Within hybrid DFT (HSE06), Pb2HgF6 (space group Immm) is found to have a theoretical Eg of 4.17 eV.